Crystal & Space group & System & Theory & Remark & Defect formation enthalpy ΔH$_f$ [eV] \\
\hline
ordered Sb$_2$Se$_{0.5}$Te$_{2.5}$ & No. 1 & neutral vacancy on the antimony sublattice (site 3 of 4), 30-atom host supercell, chemical potentials taken from the elemental phases & PBE+D3(BJ) & doubtful & 1.46 \\
KH$_2$N & No. 11 & neutral vacancy on the hydrogen sublattice, 32-atom host supercell, chemical potentials taken from the elemental phases & GGA-PBEsol & doubtful: it includes the strain energy of another functional's geometry & 2.56 \\
ordered Sc$_{0.75}$In$_{0.25}$N & No. 139 & neutral vacancy on the nitrogen sublattice (next to 2 In and 4 Sc), 32-atom host supercell, chemical potentials taken from the elemental phases & GGA-PBE & doubtful: it includes the strain energy of another functional's geometry & 1.77 \\
indium zinc sulfide & - & neutral vacancy on the indium sublattice (4-fold site) in a sheet, 28-atom host supercell, chemical potentials taken from the elemental phases & r²SCAN+D3(BJ) & doubtful: it includes the strain energy of another functional's geometry & 3.74 \\